First-principles data

We ran HSE on tetragonal Co3N2 [I4/mmm, No. 139] and found that its net magnetic moment is 0.16 μB per atom.
When tetragonal K3SeO4F [I4/mcm, No. 140] ([100]–[001] shear strain: +1.5%) is calculated with PET-OMat-S (machine-learned potential), the energy relative to the unstrained cell is 0.241 meV/atom and the shear stress is 0.284 GPa.